Calculated properties

Formula, Symmetry, System, Theory, Remark, Result
amorphous SiO2 with 4.1 OH/nm², -, "band of the O-H stretch of hydrogen-bonded OH bonded to Si (the 3rd highest in wavenumber of 3 such; one mode per cell) at the reacting site after the step O-H* + SiMe3(NC4H8) → O-SiMe2(NC4H8)* + CH4, simulation cell of 1.5 nm²", rev-vdW-DF2, "not checked against measurements; one small patch, and a learned potential made the glass; the product may have lower forms", "integrated IR absorption intensity per cell, polarised along the surface normal 240 km/mol"
"bare, unpassivated (100) TiN", -, "surface Ti atom (bonded to 5 N, and to Ga of the adsorbate; 0.1 Å below the adsorbate-free surface's top heavy atom) beside the adsorbed product of the step GaEt3 → GaEt2* + Et*, coverage = 0.86/nm2", RPBE ΔSCF on r2SCAN+rVV10 geometries, "its lab check passed, but had no case like this; its calibration, in a metal, may not carry over; the product may have lower forms", "Ti 2p3/2 binding energy (referenced to the Fermi level, calibrated to one measured line) 454.60 eV"
vanadium carbide, No. 225, "one F atom captured by the C monovacancy, fluorine with 6 V and 12 C in its coordination shell", PBEsol on rescaled r2SCAN geometries, "not checked against measurements; run without spin, though r2SCAN would give the crystal moments", "Eb of interstitial F to the vacancy (no ZPE, Eb > 0 for attraction) 2.46 eV; zero-point-corrected vacancy binding energy E_bind of interstitial F (ZPE from r2SCAN, positive when binding is favorable) 2.46 eV"
bare ZrN(100), -, "ordered monolayer of the amine C8H19N (R-NH2 → RNH2*, R = octyl), 3.18 molecules per nm², 1 per cell", rev-vdW-DF2, this kind of calculation missed its lab check, "film thickness from the topmost atom of the uncoated substrate to the topmost atom of the monolayer, ignoring hydrogen 8.1 Å"
HCl adsorbed on Ru/Si-terminated CsCl-type RuSi(110) precovered with 3.1 Cl per nm², -, A = 0.97 nm², RPBE//rev-vdW-DF2, the same calculation in rev-vdW-DF2 missed its lab check on clean surfaces; an adsorbed state may be short-lived, "adsorption energy E_ads (negative = bound) 0.28 eV; E_ads − E_ads(clean surface), positive if weaker 0.10 eV"
gas-phase Ir(acac)(CO)2 + HBr → IrBr(CO)2 + Hacac, -, "Hacac: acetylacetone (enol), acac: acetylacetonate", r2SCAN-D4//ωB97X-D3(BJ), the same calculation in ωB97M-V missed its lab check on transition metals' reaction enthalpies, heat of reaction ΔH at 298 K 68.8 kJ/mol
silicon vacancy close to the Si(111)/Si3N4 interface, -, "in Si, d = 7.0 Å from interface 1, site CN = 4 (Si), EF − EV(Si) = 0, referenced to Si", HISS, one site in one model; not checked against measurements, defect formation energy E_f for q = +2 4.27 eV; defect formation energy E_f for q = +1 4.36 eV; defect formation energy E_f for q = 0 4.58 eV; defect formation energy E_f for q = -1 5.60 eV
"initially bare Mo(211), after adsorbing 1.0 N per nm²", -, "reaction N(g) → N(surface), 0.97 nm² cell", r2SCAN+rVV10, this method missed its lab check; r2SCAN+rVV10's magnetism here may be an artefact, "integral reaction energy at this coverage, averaged from zero coverage -6.33 eV"
unsupported (100) slab of rutile SnO2 (space group P42/mnm) containing 6 cation layers, -, "2×1 cell, 3 O replaced by 2 N, done 1 times on each face per 30 Å²", r2SCAN+rVV10, not checked against measurements, "surface formation energy (mean of both faces, relative to the crystal and free NH3 and H2O at 0 K) 3.9 J/m2; energy relative to the bulk rutile (P42/mnm) phase and free NH3 and H2O at 0 K 1222.8 meV per cation; reaction energy per 3 O replaced by 2 N in the bare film, consuming NH3 and releasing H2O (negative if favorable) 4.147 eV; abs. face-to-face vacuum-level offset 0.00 eV; ionisation energy change ΔIE from the bare film (bulk band-edge reference, two-face average) -1.42 eV"
surface reaction TiF4* + H* ⟶ TiF3* + HF* over Al-terminated Al3Ti(110) with 17.1 nm⁻² of preadsorbed H, -, A = 1.4 nm², rev-vdW-DF2, "this method missed its lab check on clean surfaces' barriers; the layer rearranges into a higher form than its reference, and a lower one may exist; the search may have missed a lower arrangement of the layer; the barrier may be too low, as DFT didn't follow the whole path; a lower path may have been missed; a lower minimum lies just before the saddle; only an estimate, as no saddle converged", "ETS − EIS, with the reactants adsorbed separately as the initial state 1.75 eV"
"hydroxylated α-Al2O3(0001), with 15.3 bridging OH per nm²", -, "C atom (in a molecule with no bond to the surface; bonded to 2 H and 2 C) of intact adsorbed (3-aminopropyl)triethoxysilane, coverage 0.73 per nm²", PBEsol ΔSCF on r2SCAN+rVV10 geometries, "its lab check passed, but had no case like this", binding energy Eb of the carbon 1s level with respect to the vacuum level of the surface without adsorbates (calibrated to one measured line) 290.03 eV
interstitial Mg in amorphous TaC, -, "geometry-optimized from the largest cavities, site average", r2SCAN meta-GGA, "this method missed its lab check; a learned potential made the glass; an estimate, as the glass settled further at some sites; the glass settled further at some sites; other atoms move most in some hops; single hops understate the barrier to diffusion", E_sol at the TS of the minimum-barrier hop (vs. bulk Mg) 1.43 eV
purple plague, No. 225, "Sn substitutional on Au, element-rich limits at μi = μi(pure element) or where a vacancy formation energy reaches zero, other compounds neglected", r2SCAN meta-GGA, not checked against measurements, heat of solution of bulk tin at the Au-rich limit 1.92 eV; heat of solution of bulk tin at the Al-rich limit 0.47 eV
the reactant complex of the gas-phase protolysis Ta((CH3)3CN)(N(CH3)2)3 + HCOOH → Ta((CH3)3CN)(N(CH3)2)2(HCOO) + HN(CH3)2, -, singlet, ωB97M-V//ωB97X-D3(BJ), not checked against measurements, enthalpy relative to the separated reactants at 298 K -42.8 kJ/mol
arsenic triselenide, No. 12, "Gd substitutional on As, 4i Wyckoff site, 6 Se neighbours, mean distance 2.68 Å", r2SCAN+rVV10, -, "nearest-neighbour distance dNN of Gd (neighbour: Se), charge 0 2.83 Å; off-center distance of the Gd dopant, charge state 0 0.20 Å"
CH3CH(CH3)OH* decomposition to CH3CH(CH3)O* + H* over Ir(111) in the presence of coadsorbed ethylcyclopentadienyl (EtCp) at 1.9 nm⁻², -, A = 1.61 nm², r2SCAN+rVV10//rev-vdW-DF2, the same calculation in rev-vdW-DF2 missed its lab check on clean surfaces' barriers; any barrier to entering the layer is left out, transition-state energy referenced to the vapour-phase reactant -0.31 eV